Computed values

Within rVV10, triclinic C10H10Br2N2 (P-1, no. 2) (at p = 1 GPa) is found to have a longest C bond length in the first coordination shell of 1.475 Å and a ΔV/V of -6.135 %.
Within HSE06+BSE, orthorhombic MgZrO3 (Amm2, no. 38) is found to have a reflectance R at λ = 589 nm of 11.67 % and a n(589 nm) of 2.038.
MnFePtNi (Pmmm) was studied in GGA-PBEsol, where its theoretical density equals 12.41 g/cm^3, its mean nearest-neighbor separation equals 2.581 Å, its lattice parameter along the a axis equals 3.639 Å, its b-axis lattice constant equals 3.659 Å, its unit-cell parameter c equals 3.663 Å and its mean bond length between the Fe site and its 12 nearest neighbours equals 2.584 Å.
Within HSE, orthorhombic Cu2ZnSiSe4 (Pmn21, no. 31) is found to have a photon energy at which the absorption coefficient reaches 10 μm⁻¹ of 3.225 eV, a reflectance R at λ = 589 nm of 24.63 %, a n(589 nm) of 2.969, an extinction coefficient at 589 nm of 0.068, a n(193 nm) of 2.652 and an extinction coefficient at 193 nm of 1.568.
Au4In3Sb (I4/mmm) was studied in GGA-PBEsol, where its cell volume per atom equals 22 A^3/atom.
trigonal CaMg5As4 (P-3m1, no. 164) was studied in GGA-PBEsol (remark: doubtful), where its ε_∞ (isotropic average) equals 10.03 and its directionally averaged long-wavelength refractive index equals 3.167.
Within r²SCAN, monoclinic Y2GaAlN4 (C2/m, no. 12) is found to have a mean bond length between the Ga site and its 6 nearest neighbours of 2.218 Å.
FrMnAs (P4/nmm) was studied in HSE, where its total magnetic moment per atom equals 0.0 μB per atom.
Within OFR2, tetragonal TiPd2 (I4/mmm, no. 139) (at p = 20 GPa) is found to have a cell volume per atom of 14 A^3/atom.
Within Stillinger-Weber (force field), orthorhombic ordered HgSe0.125Te0.875 (Pmm2, no. 25) (under biaxial strain of +1.2% in the (001) plane) is found to have an energy relative to the unstrained structure of 1.429 meV/atom and an average in-plane stress (tensile positive) of 0.574 GPa.
Within r²SCAN, NbTa5Mo6 (Immm) (on the lattice of NbW5Mo6) is found to have a computed band-gap energy of 0.0 eV.
cubic Zr3TiSe (Pm-3m, no. 221) was studied in r²SCAN, where its cell volume per atom equals 24 A^3/atom.
Within SOGGA, tetragonal Ta2Si (I4/mmm, no. 139) is found to have a DOS near E_F (about ±0.2 eV) of 0.528 states/eV per atom, a Fermi-surface average of v_F of 5.260 10⁵ m/s, a G_Hill of 101.9 GPa, a Young's modulus E in the Hill approximation of 263.8 GPa, a C11 of 318.8 GPa and a C12 of 166.8 GPa.
Within GGA-PBEsol, cubic Hf2Co6B (Fm-3m, no. 225) (under biaxial strain of +0.75% in the (001) plane) is found to have a total magnetic moment per atom of 0.2 μB per atom.
monoclinic C3Cl3N3 (C2/c, no. 15) was studied in r²SCAN50+SOC, where its computed min. direct gap equals 8.260 eV.
tetragonal Ca5In4Sn (P4/mmm, no. 123) was studied in GGA-PBEsol, where its cell volume per atom equals 27 A^3/atom.